First-principles data

Crystal; Case; Functional; Remark; Mean reaction energy per molecule [eV]; ΔE for re-adding the most weakly bound molecule to the layer [eV]
TiN(111), with a full layer of O in the places of the next N, and H on one O in three; full inhibitor layer of butylphosphonic acid (bound by BuPO3H2 → BuPO3H2*), 1.62 nm² cell, 4.9 molecules per nm²; RPBE//r2SCAN+rVV10; r2SCAN+rVV10 missed its lab check on layers' densities and losses; -0.14; 1.07
amorphous Al2O3 with 7.2 OH/nm²; full inhibitor layer of CF3COOH (bound by CF3COOH + OH* → C2O2F3* + H2O), lateral cell area 1.11 nm², 3.6 molecules per square nanometre; optB88-vdW//r2SCAN+rVV10; "r2SCAN+rVV10 missed its lab check on layers' densities and losses; one patch of a glass that a learned potential made; the slab has a lower form"; -0.66; -0.32
bare (110) face of molybdenum; full inhibitor layer of hexamethyldisilazane (bound by SiMe3(NHSiMe3) → SiC3H10N* + SiC3H9*), lateral cell area 1.54 nm², 1.3 molecules per square nanometre; optB88-vdW//r2SCAN+rVV10; r2SCAN+rVV10 missed its lab check on layers' densities and losses; -2.27; -2.32
H-terminated Si(100)-(2×1), one H per surface dimer atom; full inhibitor layer of butanal (bound by butanal + H* → C4H9O*), lateral cell area 1.18 nm², 6.8 molecules per square nanometre; optB88-vdW//r2SCAN+rVV10; "r2SCAN+rVV10 missed its lab check on layers' densities and losses; this layer may not form"; -1.89; -1.80
amorphous Si3N4, surface groups: 4.3 NH2/nm² + 4.3 NH/nm²; full inhibitor layer of 2,2,6,6-tetramethyl-3,5-heptanedione (enol) (bound by Hthd + NH2* → C11H19O2* + NH3), lateral cell area 1.16 nm², 1.7 molecules per square nanometre; ωB97M-V//r2SCAN+rVV10; "r2SCAN+rVV10 missed its lab check on layers' densities and losses; one patch of a glass that a learned potential made; the slab has a lower form; this layer may not form"; -0.73; -0.97
amorphous HfO2 with 6.7 OH/nm²; full inhibitor layer of pinacolborane (bound by HBpin + H* → BC6H12O2* + H2), lateral cell area 1.19 nm², 3.3 molecules per square nanometre; optB88-vdW//r2SCAN+rVV10; "r2SCAN+rVV10 missed its lab check on layers' densities and losses; one patch of a glass that a learned potential made; sensitive to the site; the full layer is bonded otherwise than a lone molecule"; -1.63; -1.27
amorphous TiO2 with 4.1 OH per nm²; full inhibitor layer of (dimethylamino)trimethylsilane (bound by SiMe3(NMe2) + H* → SiC3H9* + C2H7N), 1.46 nm² cell, 3.4 molecules per nm²; HSE06-D3(BJ)//r2SCAN+rVV10; "r2SCAN+rVV10 missed its lab check on layers' densities and losses; one patch of a glass that a learned potential made"; -1.16; -1.08
bare W(110); full inhibitor layer of p-toluidine (bound by toluidine → C7H8N* + ½ H2), 1.48 nm² cell, 2.0 molecules per nm²; r2SCAN+rVV10; this method missed its lab check on layers' densities and losses; -3.04; -2.05
amorphous SiO2 with 4.1 OH/nm²; full inhibitor layer of butylamine (bound by BuNH2 + OH* → C4H10N* + H2O), lateral cell area 1.45 nm², 3.4 molecules per square nanometre; optB88-vdW//r2SCAN+rVV10; "r2SCAN+rVV10 missed its lab check on layers' densities and losses; one patch of a glass that a learned potential made; the full layer is unfavourable at 200 °C and 100 Pa; the slab has a lower form; this layer may not form"; 0.02; 0.16
bare (0001) face of cobalt; full inhibitor layer of 3-hexyne (bound by hexyne → C6H9* + ½ H2), lateral cell area 1.47 nm², 3.4 molecules per square nanometre; rev-vdW-DF2//r2SCAN+rVV10; r2SCAN+rVV10 missed its lab check on layers' densities and losses; -1.88; -1.12
Cu2O(100) surface bearing 5.6 bridging OH groups per nm², representing the native oxide of copper; full inhibitor layer of acetylacetone (enol) (bound by Hacac + OH* → C5H7O2* + H2O), lateral cell area 1.43 nm², 2.8 molecules per square nanometre; rev-vdW-DF2//r2SCAN+rVV10; r2SCAN+rVV10 missed its lab check on layers' densities and losses; -0.20; -0.30
a-WO3 with 4.1 OH/nm² (W native oxide model); full inhibitor layer of bis(dimethylamino)dimethylsilane (bound by SiMe2(NMe2)2 + 2 H* → SiC4H13N* + C2H7N), lateral cell area 1.46 nm², 2.0 molecules per square nanometre; r2SCAN+rVV10; "this method missed its lab check on layers' densities and losses; one patch of a glass that a learned potential made; the first product reacted further"; -1.34; -0.80